CuIn3P2S2(001) surface [#115]
functional: r2SCAN meta-GGA
remark: may be polar
surface energy per unit area: 0.93 J m-2

Zn5Re2N8 (zinc rhenium nitride) [#119]
functional: r2SCAN meta-GGA
net magnetization: 0.00 Bohr magnetons per atom

Tl8Ge5O14 [R-3c], (11-26) surface
functional: r2SCAN meta-GGA
surface energy per unit area: 0.38 J m-2

Ge3Te2O12(11-20) surface [#174]
functional: r2SCAN meta-GGA
remark: may be polar
surface energy per unit area: 0.84 J m-2

NaLi2Sr2GaAs2Te2 [#14]
functional: r²SCAN+rVV10
net magnetization: 0.00 Bohr magnetons per atom

beta′-YMg7
functional: r2SCAN meta-GGA
heat of formation: -0.01 eV atom⁻¹

Mn2FeN3 (manganese iron nitride) [#164]
functional: r2SCAN meta-GGA
modulus of elasticity in shear: 68 GPa
Young's modulus (Y): 182 GPa

ScSbO3 [#148]
functional: diffusion Monte Carlo on cohesion (with LDA's fixed nodes, against r²SCAN+rVV10)
DMC correction to the cohesive energy: -0.19 eV atom⁻¹

Ca2HfO4 (calcium hafnium oxide) [#61]
functional: r2SCAN meta-GGA
heat of formation: -3.51 eV atom⁻¹

In4GeTe4 [#164]
functional: r²SCAN+rVV10
heat of formation: -0.37 eV atom⁻¹

ZrIrAl [Pnma]
functional: r2SCAN meta-GGA
K0: 170 GPa

TiCuGe [Pnma], (013) surface
functional: r2SCAN meta-GGA
work function Φ: 4.34 eV

RbYS2 [R-3m]
functional: r2SCAN meta-GGA
net magnetization: 0.00 Bohr magnetons per atom

Na2GaAlTe4 (sodium gallium aluminum telluride) [#121], (110) surface
functional: r²SCAN+rVV10
VBM depth below vacuum: 4.05 eV

Li32Hf16AsN31 [P3m1]
functional: r2SCAN meta-GGA
crystallographic density Dx: 7.34 g/cm³
formation energy ΔEcp relative to the most competing phases: 50 meV atom⁻¹
energy of cohesion: 5.13 eV atom⁻¹

Cs2AgUBr6 (cesium silver uranium bromide) [#87]
functional: HSE06 hybrid DFT
computed Eg: 2.58 eV